Simulation summary

SnCdSSe (Pmm2), at a pressure of 4 GPa by r²SCAN+rVV10 -> N(E) within ~0.2 eV of EF 0.205 states/eV per atom